First-principles data

r²SCAN+rVV10 gives a short-circuited WSi2(110)/wurtzite Al0.86Sc0.14N(0001)/WSi2(110) capacitor (8 cation planes thick, ordered alloy with zigzag chains of the rarer cation, tetragonal WSi2 strained to fit the film, abrupt single-domain model, at the interface that the polarization points toward) (remark: not checked against measurements; the electrode is strained by up to 7.7%; an electrode reconstructed) an areal density of contacts from the film's Sc to the electrode's Si of 3.3 per nm², a shortest length of contacts from the film's Sc to the electrode's Si of 2.78 Å, a mean length of contacts from the film's Sc to the electrode's Si of 2.82 Å, an areal density of contacts from the film's Sc to the electrode's W of 3.3 per nm², a shortest length of contacts from the film's Sc to the electrode's W of 3.38 Å and a mean length of contacts from the film's Sc to the electrode's W of 3.55 Å.
GGA-PBEsol predicts that adsorbed atomic C on the (111) surface of Al (Fm-3m) (unreconstructed, with the B step (close-packed, with a triangular microfacet), on the vicinal (332) surface with terraces 13.1 Å wide, one C per 8.5 Å of step, with C in the terrace's middle, bonded to 3 Al of the terrace and 1 Al beneath the surface) has a height above the unrelaxed terrace of 0.03 Å and a shortest C-Al distance of 1.92 Å.
r2SCAN meta-GGA predicts that an O atom (bonded to 2 Ga and 1 Zn; 3.02 Å from the defect) at an O vacancy with one H 2.3 Å away (charge -1; as H on metal; the missing O was bonded to 1 Ga and 3 Zn; the metals nearest to the vacant site are Ga at 1.5 Å, Zn at 1.7 Å, Zn at 1.7 Å, Zn at 2.6 Å and In at 3.4 Å) in amorphous 1:3:6 indium-gallium-zinc oxide (remark: not checked against measurements; a learned potential made the glass; metals trap two of the electrons, and in HSE06 such forms are almost never as stable as charge +1; without the cell's charged background, about 0.2 eV higher per unit of positive charge; with the core hole its sign may differ) has an initial-state O 1s binding-energy shift (relative to its element's mean in the defect-free film) of -0.26 eV and an initial-state O 1s binding-energy shift (relative to the same atom without the defect) of -0.11 eV.
HSE06 hybrid DFT gives the (Ta_{Hf}–H_{i}) defect complex in hafnium oxide HfO2 (Pca21) (charge -3, spin 1/2, about C1 symmetry, nucleus: O with 3 Hf at 2.03 to 2.13 Å, 3.26 Å from the atom with the most spin) (remark: the electron may be partly the host's own) an isotropic ¹⁷O hyperfine coupling a of -10.4 MHz, an axial ¹⁷O hyperfine coupling b (A∥ = a + 2b) of -2.05 MHz, a quadrupole coupling eQVzz/h of ¹⁷O of 1.99 MHz, a field-gradient asymmetry η of 0.51, a net spin on the atom (in its Voronoi cell) of 0.021 electrons and a net s spin on the atom (in its PAW sphere) of 0.001 electrons.
LAK on r²SCAN geometries gives a Zn atom (neighbours O at 1.90, 1.95 and 2.01 Å; H at 1.66 Å; nearest metal Zn at 2.81 Å; 1.66 Å from the defect) at an O vacancy holding one H (charge -1; as H on metal; the missing O was bonded to 4 Zn; nearest metals Zn at 1.7 Å, Zn at 2.0 Å, Zn at 2.3 Å, Zn at 2.7 Å and Zn at 3.3 Å) in a-GaZnO (Ga:Zn = 1:2) (remark: such values missed their lab check; a learned potential made the glass; it may ionize in a larger cell; metals trap two of the electrons, and in HSE06 such forms are almost never as stable as charge +1; includes a lasting rearrangement of the glass) a quadrupole coupling C_Q of ⁶⁷Zn of 17.9 MHz and a field-gradient asymmetry η of 0.47.
r²SCAN+rVV10//rev-vdW-DF2 gives the breakup of surface-bound RhH(PF3)4 into adsorbed RhH(PF3)3 and PF3 fragments on the (111) face of rhodium already carrying 5.7 CO per square nanometer (1.57 nm² cell) (remark: the same calculation in rev-vdW-DF2 missed its lab check on clean surfaces' barriers; any barrier to entering the layer is left out; the slab's lower magnetic state isn't used) an energy of the transition state relative to the gas-phase reactant of -2.17 eV.
optB88-vdW//rev-vdW-DF2 predicts that the reaction Cu(dmap)2* → Cu(CH3N(CH3)CH2C(CH3)O)(dmap)* + H* on Al-terminated θ-CuAl2(001) precovered with 5.5 C2H5 per nm² (1.83 nm² cell, dmap: 1-dimethylamino-2-propoxide) (remark: the same calculation in rev-vdW-DF2 missed its lab check on clean surfaces' barriers; the surface itself rearranges; the layer rearranges into a higher form than its reference, and a lower one may exist) has an energy of the transition state relative to the gas-phase reactant of 0.93 eV.
DD-RSH-CAM gives a Cd_{B} center in Al7 B1 N8 (Cm) (an ordered alloy) (remark: a charge may not be stable; this method missed its lab check on levels) an emission width at 300 K (electron capture at charge 0) of 0.58 eV.
TASK predicts that vacant O site near the boundary between non-crystalline HfO2 and non-crystalline Al2O3 (1.9 Å into the amorphous HfO2 from interface 1, at a site bonded to 3 Hf) (remark: one site in one model; a metastable level in HSE06; the same calculation in HSE06 missed its lab check) has a transition level above valence band of amorphous HfO2 (+1/0) of 3.71 eV, a transition level above valence band of amorphous HfO2 (0/-1) of 3.84 eV and a transition level above valence band of amorphous HfO2 (-1/-2) of 4.20 eV.
GGA-PBEsol predicts that the band of the antisymmetric C-H stretch of CH3 bonded to N (the highest in wavenumber of 3 such; one mode per cell) at the reacting site after the step Hf(NMe2)4 → Hf(NMe2)3* + NMe2* on clean Ir(111) (1.0 nm² cell) (remark: the product may have lower forms) has a mean length of the stretching bonds of 1.100 Å.
LAK on r²SCAN geometries gives an O atom (bonded to 1 In, 1 Ga and 1 Zn; 3.52 Å from the defect) at interstitial H (charge +1; as a hydroxyl; nearest metals Ga at 2.4 Å, Ga at 2.5 Å, In at 2.6 Å, Ga at 2.7 Å and In at 3.0 Å) in amorphous 1:2:1 indium-gallium-zinc oxide (remark: such values missed their lab check; a learned potential made the glass) a quadrupole coupling C_Q of ¹⁷O of 5.01 MHz.
r2SCAN meta-GGA predicts that an extra Co in BPSG doped at 3 B and 2 P per 14 Si (charge 0, mean over cells) (remark: not checked against measurements; the glass is a bond-switching model) has a barrier to migrate 10 Å from its lowest site of 2.13 eV.
rev-vdW-DF2 gives an ordered monolayer of the phosphonic acid C8H19O3P (R-PO(OH)2 → RPO3H* + ½ H2, R = octyl) on uncoated W2N(001) in the tetragonal β-Mo2N structure type (3.64 molecules per nm², 2 per cell) a number of gauche bonds in the tails of 0 per cell, a mean number of bonds to the surface of 2.5 per molecule and a mean bond length from the molecule's O to the surface's W of 2.20 Å.
LAK on r²SCAN geometries predicts that an In atom (bonded to 6 O; 2.70 Å from the defect) at an O vacancy (charge +2; the missing O was bonded to 3 In; nearest metals In at 2.2 Å, In at 2.4 Å, In at 2.7 Å, Zn at 2.9 Å and In at 3.4 Å) in a-InZnO (In:Zn = 5:1) (remark: such values missed their lab check, which had only other elements; a learned potential made the glass) has a quadrupole coupling C_Q of ¹¹⁵In of -248 MHz.
r²SCAN+rVV10 gives the etch step CF3I(g) → CF3 (near the surface, with no covalent bond to it) + I (on 2 Ni) (CF3I breaking its C-I bond) on clean NiO(100) slab (1.38 nm² cell) (remark: not checked against measurements; no Hubbard U; the product is barely a minimum) a reaction energy (from the separated reactants to the product) of 0.38 eV.
r2SCAN meta-GGA gives cleavage on the (10-10) plane of GaP (P63mc) (wurtzite structure, cut between atomic planes 2.22 Å apart, with Ga and P outermost on both sides) a traction (at a rigid opening of 1.05 Å) of 13.9 GPa, a traction (at a rigid opening of 1.4 Å) of 8.91 GPa, a traction (at a rigid opening of 1.9 Å) of 3.98 GPa, a traction (at a rigid opening of 2.6 Å) of 1.27 GPa and a traction (at a rigid opening of 3.6 Å) of 0.27 GPa.
r2SCAN meta-GGA predicts that Cr at the coincidence interface of Ru(0001) with β-Si3N4(0001) (most stable site, one solute atom per 1.58 nm², matched at 25:3 surface cells, rotated by 30°, Si3N4 strained by 2.6% and 2.6%) (remark: an idealized interface, with no sites tried inside the Si3N4) has a shortest Cr-N distance from the solute of 2.00 Å, a shortest Cr-Ru distance from the solute of 2.59 Å, a Bader charge of the Cr solute of 1.02 e, a Hirshfeld magnetic moment of the Cr solute of 2.72 μB and a Voronoi volume of the Cr solute of 14.7 Å³.
HSE06 at r²SCAN's lattice predicts that F on Te's site next to a vacancy of Cd in zinc-blende CdTe (F-43m) (charge -1, Cs symmetry) has a mean distance from F to 2 Cd neighbours (for the defect's F, 64-site cell, one k-point) of 2.212 Å.
LAK on r²SCAN geometries predicts that an H atom (of a hydroxyl; nearest O at 0.969 and 2.46 Å; its O has Ga at 1.87 Å (which has 4 O), Ga at 1.96 Å (3 O)) at an O vacancy holding two H (charge +2; as one H on metal and a hydroxyl; the missing O was bonded to 2 Ga and 1 Zn; nearest metals Ga at 1.8 Å, Ga at 1.9 Å, Zn at 3.2 Å, Ga at 3.4 Å and Ga at 3.5 Å) in amorphous Ga-Zn oxide (Ga:Zn = 2:1) (remark: such values missed their lab check, which had only other elements; a learned potential made the glass) has a quadrupole coupling C_Q of ²H of 0.288 MHz and a field-gradient asymmetry η of 0.07.
DFT-LDA predicts that rock-salt MgO with 2 Ga for Mg and 2 Li for Mg in 16 formula units (lowest arrangement found, stress-free, space group P4/mmm, pseudocubic axes a ≤ b ≤ c) (remark: not checked against measurements) has a lattice constant a of 4.137 Å, a lattice constant b of 4.152 Å, a lattice constant c of 4.152 Å and a volume per formula unit of 17.83 Å³.
TASK on r²SCAN geometries predicts that MgZnO2 (Pmc21) with Sb on 6.25% of the Mg sites (1.3×10²¹ cm⁻³) (ordered alloy, periodic array of neutral dopants, at the undoped r2SCAN lattice, site symmetry m, no spin-orbit coupling) (remark: not checked against measurements; another form is close in energy, and other methods may prefer it) has a shift of the valence band edge on doping (aligned at the host's cores) of -0.022 eV, a spectral weight kept by the valence band edge of 86 %, a share of the valence band edge on Sb of 0.1 %, a shift of the conduction band edge on doping (aligned at the host's cores) of 0.182 eV, a spectral weight kept by the conduction band edge of 84 % and a share of the conduction band edge on Sb of 6.9 %.
BEEF-vdW on rescaled rev-vdW-DF2 geometries gives inward diffusion of O at the Si-terminated ZrSi2(021) surface (axes c < a < b, the most weakly bound atom of an adsorbed layer of 4.9 O atoms/nm² (3 per cell), with the others left on the surface, from its most stable site on the surface to that up to 2.58 Å deep) (remark: not checked against measurements) an overall barrier (without zero-point energy) of 1.90 eV.
r²SCAN+rVV10 predicts that W(NtBu)2(NMe2)2 adsorbed on a free monolayer of WS2 (coverage 0.72 per nm², intact) (remark: not checked against measurements) has an adsorption energy (negative if bound) of -0.84 eV.
HSE06 hybrid DFT gives HfO2, tetragonal, S.G. P42/nmc, cation sites 12.5% Sc and 6.25% W (stress-free, one quasi-random Hf26Sc4W2O64 cell) (remark: not checked against measurements; the tetragonal cell is distorted, and is tetragonal only on average) a mean optical permittivity of 4.48.